Simulation summary

Formula	Space group	Method	Theoretical band gap [eV]
rhombohedral perovskite LaCuO3	-	r2SCAN+rVV10	0.44
chalcopyrite BeSnAs2	-	TASK	1.26
AgCuZnSiSe4	I-4, no. 82	r2SCAN	0.71
Li2BaSiTe4	I-42m	HSE06	1.43
TlMn3S6	P-3m1, no. 164	r2SCAN	0.00
Ti6Ga4N	C2221, no. 20	HSE06	0.00
Sr2Hf3O8	C2/m, no. 12	HSE06	5.29
Sb3AsTe6	P21/m	HSE06	0.36